Simulation summary

1. F-capped α-cristobalite SiO2 (101) facet (4.9 F per nm² before adsorption) loaded with 1.2 adsorbed HF per nm², cell area 1.63 nm²: r2SCAN+rVV10 (remark: a rebuilt layer, which a real surface needn't reach; from a provisional projection) mean ICOHP per F–Si bond, added F with 1 Si neighbours -9.14 eV, mean ICOBI per F–Si bond, added F with 1 Si neighbors 0.67
2. H-terminated Si(111) (one H per top Si atom) with 0.9 H per nm² replaced by F, cell area 1.15 nm²: r2SCAN+rVV10 (remark: from a provisional projection) mean ICOHP per F–Si bond, added F with 1 Si neighbours -7.89 eV, mean ICOBI per F–Si bond, added F with 1 Si neighbors 0.64